DFT results

We ran r2SCAN meta-GGA on a (112̄0)-oriented surface of AlBN₂ (R3m, rhombohedral) (8.5 Å thick) and found that its CBM depth below vacuum is 2.2 eV. When the (100) surface of Cu2CdTiS4 (I-42m) (8.2 Å film) is calculated with DFT (PBEsol), the CBM depth below vacuum is 5.5 eV. When the (010) surface of In3PAsSb (Cm) (4.4 Å film) is calculated with PW91, the CBM depth below vacuum is 3.6 eV. In the lab, S2Sn (P-3m1) shows an electron affinity of 4.16 eV (single crystal, 300 K, slight surface contamination, possible band bending, XPS and IPES). When a 2D sheet of 2H-S₂Sn (N = 2 layers) is calculated with DFT-LDA, the CBM depth below vacuum is 5.5 eV. We ran r2SCAN meta-GGA on the (010) surface of In2GaSb2As (Cm) (9.0 Å film) and found that its CBM depth below vacuum is 3.8 eV. When a (0001)-oriented surface of BiLi₃ (P6₃/mmc, hexagonal) (8.5 Å thick) is calculated with DFT (PBEsol), the CBM depth below vacuum is 2.2 eV. When a 2D sheet of MoS₂Se₂W is calculated with r2SCAN meta-GGA (remark: doubtful), the CBM depth below vacuum is 4.4 eV. When the (010) surface of InGaN2 (Cm) (5.0 Å film) is calculated with PW91, the CBM depth below vacuum is 4.6 eV. When the (010) surface of CuGaSSe (Cc) (3.9 Å film) is calculated with r2SCAN meta-GGA, the CBM depth below vacuum is 3.6 eV. We ran PBE+D3(BJ) on a (001)-oriented surface of MgO₃Si (C2/m, monoclinic) (22.2 Å thick) and found that its CBM depth below vacuum is 3.6 eV. We ran r2SCAN meta-GGA on a 2D sheet of AsB (P6̄m2, hexagonal) (thickness 1 layer) and found that its CBM depth below vacuum is 4.1 eV. When a (010)-oriented surface of AgTeTl (Pnma, orthorhombic) (9.9 Å thick) is calculated with r2SCAN meta-GGA, the CBM depth below vacuum is 3.4 eV. When a sheet of Bi4S3Te3 (Cm) (2 layers) is calculated with optB86b-vdW (remark: doubtful), the CBM depth below vacuum is 4.5 eV. When SZn (zincblende, F-43m) is measured, the electron affinity is 3.9 eV. When a (112̄0)-oriented surface of wurtzite SZn (9.5 Å thick) is calculated with HSE06@PBE, the CBM depth below vacuum is 3.1 eV. When a (112̄0)-oriented surface of ferroelectric LiO₃Ta (R3c, rhombohedral) (7.7 Å thick) is calculated with DFT (PBE), the CBM depth below vacuum is 3.9 eV. When a (010)-oriented surface of Al₂As₂InP (Cm, monoclinic) (8.1 Å thick) is calculated with DFT (PBEsol), the CBM depth below vacuum is 4.2 eV.